{"compound": "α-Ta2C", "space_group": "P-3m1", "method": "the bands' velocities (r²SCAN, with PBEsol's spin-orbit correction)", "ω_p (r2SCAN + SOC correction, if any) [eV]": 2.73}
{"compound": "Nb2VCo3", "space_group": "No. 194", "system": "(11-22)-oriented surface", "method": "r2SCAN", "work function [eV]": 4.29}
{"compound": "Sc2In4O9", "space_group": "No. 165", "method": "the Bethe-Salpeter equation (on r²SCAN's bands, from G0W0's gap)", "calculated excitation energy of the lowest bright exciton (using the G0W0 quasiparticle gap) [eV]": 4.43}
{"compound": "Ga2TeS2", "space_group": "No. 109", "method": "rev-vdW-DF2", "mass per unit volume [g/cm^3]": 4.27, "energy above the convex hull of competing phases [meV atom⁻¹]": -13}
{"compound": "CuMgInTe3", "space_group": "No. 8", "method": "HSE06", "calculated min. direct gap [eV]": 1.42}
{"compound": "Cu2S (dicopper sulfide)", "space_group": "No. 96", "method": "r²SCAN+rVV10", "net spin moment [μ_B/atom]": 0.00}
{"compound": "Zr5N6", "space_group": "No. 12", "method": "PBEsol", "net spin moment [μ_B/atom]": 0.00}
{"compound": "PtAu3", "space_group": "R-3m", "method": "r2SCAN", "net spin moment [μ_B/atom]": 0.00}
{"compound": "ZnAl2O4 spinel", "space_group": "Fd-3m", "method": "Boltzmann equation in the hybrid HSE06", "κ_C/(κ_P + κ_C) at 300 K (phonon BTE, HSE06) [%]": 3.33, "HSE06 Boltzmann-transport lattice thermal conductivity anisotropy (highest/lowest direction) at 300 K": 1.00, "phonon thermal conductivity κ_ph at 300 K in the direction of poorest heat conduction, calculated with HSE06 [W m⁻¹ K⁻¹]": 29.5, "average phonon linewidth-to-frequency ratio at 300 K from the Boltzmann transport equation with HSE06 [%]": 0.82, "mean phonon thermal conductivity at 300 K from Boltzmann transport with the HSE06 hybrid functional [W m⁻¹ K⁻¹]": 29.45, "observed": "thermal conductivity = 27.3 W/(m K) (ceramic, 97.0% dense, xenon flash)"}
{"compound": "NiV2Te2O10", "space_group": "No. 2", "method": "r2SCAN", "mass per unit volume [g/cm^3]": 5.37, "energy above the convex hull of competing phases [meV atom⁻¹]": -6, "atomization energy per atom [eV per atom]": 4.90}
{"compound": "Mo5Cr11", "space_group": "Pm", "system": "(120) surface", "method": "r²SCAN+rVV10", "surface energy per unit area [J/m2]": 3.18}
{"compound": "GaAl2N3", "space_group": "No. 8", "method": "r²SCAN with the gap of HSE06, with independent particles", "maximum principal index of refraction at λ = 532 nm": 2.14}